Calculated properties

bare cobalt(0001), reaction Hf(NMe2)4 → Hf(NMe2)3* + NMe2* (Hf(NMe2)4 = tetrakis(dimethylamido)hafnium) at a full inhibitor layer of acetic acid (bound by AcOH → C2H3O2* + ½ H2; 6.8 per nm²), less one molecule per cell,, 1.47 nm² supercell, gas pressure 10 Pa by transition-state theory on r2SCAN+rVV10 (remark: not checked against measurements; from a constrained structure, not a true saddle; the top may be a constrained point on the way into the layer; with estimated vibrations) -> Arrhenius activation energy of the reaction from the adsorbed state at 250 °C 0.51 eV, log10 of the pre-exponential factor for the reaction from the adsorbed state in s⁻¹ at 250 °C 12.1, log10 of the rate constant from the adsorbed state in s⁻¹ at 250 °C 7.2, lg(k_rev/s⁻¹), T = 250 °C 10.2, log₁₀ of the forward reaction rate per surface site (s⁻¹) at 250 °C, back reaction ignored -3.0
pristine NiAl (110) facet, surface Al atom (bonded to 6 Ni and 4 Al, and to Cl of the adsorbate; level with the adsorbate-free surface's top heavy atom) beside reacted SiHCl3 (split into Cl2HSi (on Ni) and Cl (on Al and Ni)), θ = 1.08 nm⁻² by r2SCAN ΔSCF on r2SCAN+rVV10 geometries (remark: its lab check passed, but had no case like this; other products may be lower) -> aluminum 2p3/2 core-electron binding energy shift (ΔCEBE) from the same level in the substrate 0.52 eV, ΔBE_initial(Al 2p3/2) vs. substrate peak 0.60 eV, screening component of the substrate-referenced aluminum 2p3/2 binding-energy shift -0.08 eV
monoclinic (P21/c) ZrO2 with Gd on 6.25% of the cation sites and compensating vacancies on 1.56% of the O sites, clamped to the polar phase's (001) plane at -2% biaxial strain, in its own lowest orientation, one quasi-random Zr30Gd2O63 cell by r2SCAN+rVV10 -> density 6.093 g/cm^3, effective polar optical phonon frequency 362 cm^-1
Si dangling bond backed by two Si and one O near the SiO₂/Si₀.₇₅Ge₀.₂₅(001) interface, with the Si₀.₇₅Ge₀.₂₅ strained to Si, 0.7 Å into the Si0.75Ge0.25 from interface 2, total charge 0, reaction: Si-H + HF → Si-F + H2 by r2SCAN meta-GGA (remark: one path at one site in one model; an end point may not be fully relaxed; the products have a lower arrangement; only H's modes are counted; not checked against measurements) -> ZPE correction to the forward barrier (H) -0.117 eV, change in forward barrier height due to zero-point energy, deuterated -0.083 eV, ZPVE correction to the reverse reaction barrier with H -0.039 eV, ZPE correction to the reverse activation energy (D) -0.028 eV, zero-point energy contribution to ΔE of reaction, with hydrogen -0.078 eV, ZPE correction to the reaction energy (D) -0.055 eV
gaseous GaMe(OH), name: hydroxo(methyl)gallium by CCSD(T)//ωB97X-D3(BJ) (remark: not checked against measurements) -> vertical ionization potential 7.72 eV, adiabatic ionisation energy 6.74 eV, vertical electron affinity (VEA) 1.06 eV, adiabatic electron affinity EA_ad 1.40 eV, vertical photodetachment energy of the anion 1.65 eV
m-HfO₂, Sn–F complex (Sn(Hf)–Fᵢ), charge -3, atom: Sn with 7 O at 2.23 to 2.63 Å and 1 F at 2.52 Å, part of the defect by HSE06 ΔSCF on r2SCAN geometries (remark: such values missed their lab check, which had only other elements) -> Sn 3d core-level binding energy shift relative to substitutional Sn on the Hf site in charge state 0 -2.37 eV
GaN(101̄0) clean surface, neutral Ge atom on Ga's site, in-plane supercell area 1.32 nm² by rev-vdW-DF2//r2SCAN+rVV10 (remark: r2SCAN+rVV10 missed its lab check; the reference has a trapped carrier, so it depends on that one's depth) -> ΔE_seg(L6→L1, the top layer), negative for favourable segregation -0.99 eV, E_seg (layer 6 → layer 2), negative if favorable -0.86 eV, E_seg (layer 6 → layer 3), negative if favorable -0.20 eV, fourth-layer segregation energy, referenced to the sixth layer, negative if favourable -0.29 eV
amorphous indium gallium zinc oxide with an atomic ratio of In:Ga:Zn = 1:2:1, O atom (of a hydroxyl; neighbours Ga at 1.87 Å (which has 4 O), In at 2.21 Å (6 O), Zn at 2.30 Å (5 O); H at 0.977 Å; 0.98 Å from the defect) at interstitial H (charge +1; as a hydroxyl; nearest metals Ga at 2.4 Å, Zn at 2.7 Å, In at 2.7 Å, Ga at 2.8 Å and In at 3.0 Å) by r2SCAN meta-GGA (remark: not checked against measurements; a learned potential made the glass; without the cell's charged background, about 0.2 eV higher per unit of positive charge; with the core hole its sign may differ) -> O 1s binding energy shift in the initial-state approximation, relative to the O mean in the pristine film 1.60 eV, initial-state chemical shift of the O 1s XPS binding energy from the same atom's defect-free value 2.00 eV
gas-phase dipolar dissociation e⁻ + CrO₂(NH₂)₂ → CrO₂(NH₂)⁻ + NH₂⁺ + e⁻ by PBE0-D3(BJ)//ωB97X-D3(BJ) (remark: not checked against measurements; the double hybrid and the other functionals disagree; a structure keeps a stray imaginary mode) -> Eth (thermochemical, 0 K) 11.44 eV
F_i in a-In-Ga-Zn-O (In:Ga:Zn = 1:3:2), Fermi energy at EC, chemical potential set by ½F₂ by DD-PBE0 (remark: a learned potential made the glass; not checked against measurements) -> σ(E_f) over sites, q = -1 0.20 eV
the aqueous cleavage of the Si-N bond of Si(NH2)2(OH)-NHSiH3 (a cluster model of silicon nitride) by HF, 3 further explicit waters, etchant at 1 mol/L, associative path by ωB97M-V/C-PCM//B3LYP-D4 (remark: this method missed its lab check; the change with temperature is unreliable; probably overstates the barrier, as another protonated group would leave first; ωB97M-V's Si-N barriers are far below those from measured etch rates) -> decadic logarithm of the Eyring–Polanyi rate per bond in s⁻¹ at 80 °C with etchant at 1 mol dm⁻³ 3.3
adlayer of EtCp on Si-terminated CoSi2(111), slab cell with a surface area of 1.12 nm² by optB88-vdW//rev-vdW-DF2 (remark: not checked against measurements; the surface itself rearranges; the thin slab's top layer has slid) -> average formation energy per adsorbate at a coverage of 4.5 nm⁻², relative to gas-phase CH₄ and H₂ 6.70 eV
amorphous Si₃N₄ surface with 4.3 NH₂ nm⁻² and 4.3 NH nm⁻², reaction N-[C2H6ClSi]* + HfCl4 → N-HfCl3* + [C2H6ClSi]Cl at a full inhibitor layer of dichlorodimethylsilane (bound by SiMe2Cl2 + H* → SiC2H6Cl* + HCl; 2.6 per nm²), less one molecule per cell,, 1.16 nm² supercell, gas pressure 10 Pa by transition-state theory on r2SCAN+rVV10 (remark: not checked against measurements; an unconfirmed saddle; its edge-sharing tetrahedra may be unusually reactive; one patch of a glass that a learned potential made; the slab has a lower form; with estimated vibrations) -> log10 of the pre-exponential factor for the reaction from the adsorbed state in s⁻¹ at 250 °C 13.1, log10 of the rate constant from the adsorbed state in s⁻¹ at 250 °C -20.9
Cl substituting for Cu at the coincidence interface of Al-terminated θ-CuAl2(001) with Ti(0001), most stable site, solute coverage 1 per 1.08 nm², surface-cell ratio 3:15, rotation angle 15°, Ti strain 0.1% and -3.6% by r2SCAN meta-GGA (remark: an idealized interface, with no sites tried inside the Ti; the partner has distorted; the host has moments that may be an artifact; the interface was relaxed in a higher electronic state) -> shortest Cl-Ti distance from the solute 2.34 angstrom, shortest Cl-Al distance from the solute 2.71 angstrom, magnetic moment of the Cl solute (Hirshfeld) 0.00 μB, Voronoi polyhedral volume of the Cl solute atom 18.9 Å³
bare copper(111), inhibitor layer of octylphosphonic acid (bound by OctPO3H2 → PC8H18O3* + ½ H2), in-plane cell area 1.48 nm² by rev-vdW-DF2//r2SCAN+rVV10 (remark: r2SCAN+rVV10 missed its lab check on layers' densities and losses) -> stepwise reaction energy per added molecule for a coverage increase from 4 to 4.7 molecules/nm² -1.42 eV, stepwise reaction energy per added molecule for a coverage increase from 4.7 to 5.4 molecules/nm² -1.04 eV, stepwise reaction energy per added molecule for a coverage increase from 5.4 to 6.1 molecules/nm² 1.65 eV
o-phase Hf₀.₅Zr₀.₅O₂(100) on an amorphous SiO₂ layer, O atom (bonded to 1 Si at 1.67 Å, 1 Zr at 2.03 Å and 1 Hf at 2.32 Å; 2.0 Å from the defect's centre; 0.1 Å into the amorphous SiO2 from the interface) at an O vacancy (charge 0; 0.3 Å into the orthorhombic Hf0.5Zr0.5O2 from the interface) in a stack by HSE06 hybrid DFT (remark: one small model of the interface; the alloy is an ordered stand-in) -> O IAO charge (ground state) -0.83 e